First-principles data

formula & system & functional & remark & absolute IR intensity A per cell (E-field perpendicular to the surface) [km/mol] \\
\hline
α-cristobalite SiO$_2$(101) surface with 4.9 single silanol groups per nm² & band of the symmetric C-H stretch of CH3 bonded to Si (3 modes per cell) at the reacting site before the step O-SiMe3* + SiH2Cl2 → O-SiH2Cl* + SiMe3Cl (earlier: SiMe3(NMe2) binds at O-H and loses NMe2 as HNMe2), supercell cross-section 1.6 nm² & PBEsol & not checked against measurements & 1.6 \\
clean (110) surface of molybdenum & band of the rock of CH3 bonded to C (mixed with the twist of CH2 bonded to C and S; the higher in wavenumber of 2 such; one mode per cell) at the reacting site after the step EtSH → SEt* + H* (EtSH dissociates at a bond to H), supercell cross-section 1.1 nm² & r²SCAN+rVV10 & not checked against measurements; the product may have lower forms & 0.8 \\
hydroxylated α-Al$_2$O$_3$(0001) surface with 15.3 bridging OH groups per nm² & band of the antisymmetric deformation of CH3 bonded to C (mixed with the scissor of CH2 bonded to two C; 2 modes per cell) at the reacting site after the step O-H* + Si(nPr)Cl3 → O-Si(nPr)Cl2* + HCl, supercell cross-section 1.4 nm² & rev-vdW-DF2 & not checked against measurements; the product may have lower forms & 7.8 \\
clean (0001) surface of ruthenium & band of the Si-C stretch of CH3 bonded to Si (one mode per cell) at the reacting site after the step SiHMe3 → SiMe3* + H*, supercell cross-section 1.0 nm² & PBEsol & not checked against measurements; the product may have lower forms & 1.6 \\
amorphous InGaZnO4 with 6.9 OH per nm² & band of the symmetric Zn-O stretch of OH bonded to two Zn (one mode per cell) at the reacting site after the step O-H* + O-AlCl2* → (O)2AlCl* + HCl (earlier: AlCl3 monomer binds at O-H and loses Cl as HCl), 1.2 nm² cell & PBEsol & not checked against measurements; one small patch, and a learned potential made the glass; other bonds also changed, which the equation doesn't show; the product may have lower forms; less sure, as it couples to atoms that were held & 0.4 \\
otherwise H-covered Si(110) & band of the antisymmetric deformation of CH3 bonded to Si (2 modes per cell) at the reacting site after the step SiH3CH3(g) → SiH2CH3* + H* (at two bonded surface atoms (bare Si and bare Si)), 1.3 nm² cell & r²SCAN+rVV10 & not checked against measurements; the product may have lower forms & 0.9 \\
β-Si$_3$N$_4$(10-10) with 4.5 NH$_2$/nm² and 4.5 NH/nm² & band of the bend of NH bonded to two Si (one mode per cell) at the reacting site after the step N-H* + SiMe3(NMe2) → N-SiMe3* + HNMe2, supercell cross-section 1.3 nm² & rev-vdW-DF2 & not checked against measurements; the product may have lower forms & 46 \\
hydroxylated (-111) face of monoclinic-phase HfO$_2$ with singly coordinated OH at 2.3 nm⁻² and bridging OH at 2.3 nm⁻² & band of the antisymmetric Hf-O stretch of O bonded to three Hf (mixed with the antisymmetric Hf-O stretch of O bonded to two Hf; skeletal bend at Hf bonded to seven O; one mode per cell) at the reacting site after the step O-H* + O-Hf(OH)3* → (O)2Hf(OH)2* + H2O (earlier: HfCl4 binds at O-H and loses Cl as HCl, then H2O replaces the grafted group's Cl with OH, releasing HCl (three times)), supercell cross-section 1.3 nm² & rev-vdW-DF2 & not checked against measurements; the product may have lower forms & 160 \\